{"formula": "W2Se3Te", "sg": "P3m1", "xc": "LDA (VWN)", "computed energy gap [eV]": 0.81}
{"formula": "Cr3Fe3Sn2", "sg": "P-6m2", "case": "+2% strain applied along the [0001] axis", "xc": "DFT-PBE", "D(E) averaged from about 0.2 eV below to about 0.2 eV above E_F [states/eV per atom]": 0.689, "spin polarisation near the Fermi level [%]": 20.02, "maximum local spin moment [μB]": 2.254, "E(ε) − E(0) [meV/atom]": 4.053, "uniaxial normal stress (compression negative) [GPa]": 4.612}
{"formula": "SbGaB2N4", "sg": "Amm2", "xc": "MACE-MPA-0 (machine-learned potential)", "remark": "doubtful: it relaxed to a cell whose proportions differ from the given one's by over 8%", "ΔH_f [eV/atom]": 0.00}
{"formula": "TaCo", "sg": "Pm-3m", "xc": "DFT-PBEsol", "remark": "not the ground state; doubtful", "D(E) averaged from about 0.2 eV below to about 0.2 eV above E_F [states/eV per atom]": 1.479, "spin polarisation near the Fermi level [%]": -11.70}
{"formula": "B4N3As", "sg": "P-6m2", "case": "same cell size and shape as B4N3P", "xc": "hybrid DFT (HSE06)", "computed minimum vertical band gap [eV]": 0.680}
{"formula": "Ta4NiAs", "sg": "P4/mcc", "xc": "DFT-PBE", "a [Å]": 6.242, "cell length c [Å]": 5.050}
{"formula": "TiBiFe2O6", "sg": "R3", "xc": "DFT-PBEsol", "remark": "not the ground state", "D(E) averaged from about 0.2 eV below to about 0.2 eV above E_F [states/eV per atom]": 0.571, "spin polarisation near the Fermi level [%]": -99.11, "maximum local spin moment [μB]": 3.498}
{"formula": "Al7InN8", "sg": "Cmmm", "xc": "PET-MAD-S 1.6 (machine-learned potential)", "atomic volume [Å3/atom]": 8.9}
{"formula": "CaCd2As2", "sg": "P-3m1", "xc": "DFT-PBEsol", "wavenumber of the lowest-lying optical phonon at the Brillouin zone centre (negative if imaginary) [cm-1]": 63.82}
{"formula": "Mn2Ta2O7", "sg": "Fd-3m", "xc": "DFT-PBE", "remark": "not the ground state; doubtful: it includes the strain energy of another functional's geometry", "ΔH_f [eV/atom]": -2.40}
{"formula": "CaAlSiH", "sg": "P3m1", "xc": "optB88-vdW", "computed energy gap [eV]": 0.50}
{"formula": "Ta2Nb3CN4", "sg": "P3m1", "xc": "DFT-PBE", "a [Å]": 2.975, "cell length c [Å]": 14.40, "density ρ [g/cm3]": 10.66, "mean nearest-neighbour (NN) spacing [Å]": 2.227}
{"formula": "Sc2AlN3", "sg": "P-3m1", "case": "+0.8% strain applied along the [0001] axis", "xc": "DFT (r2SCAN)", "E(ε) − E(0) [meV/atom]": 0.899, "uniaxial normal stress (compression negative) [GPa]": 3.803}
{"formula": "VNi2Si", "sg": "Fm-3m", "xc": "rSCAN", "computed energy gap [eV]": 0.00}
{"formula": "GaAl2N3", "sg": "Cm", "case": "biaxially strained by +3.6% in the (001) plane, cell otherwise fixed", "xc": "CHGNet 0.3.0 (machine-learned potential)", "E(ε) − E(0) [meV/atom]": 33.26, "mean in-plane stress σ_∥ (positive = tensile) [GPa]": 12.79}
{"formula": "AsI3", "sg": "R-3", "case": "+1.6% uniaxial strain along [1-100]", "xc": "r2SCAN+D3(BJ)", "E(ε) − E(0) [meV/atom]": 0.595, "uniaxial normal stress (compression negative) [GPa]": 0.316}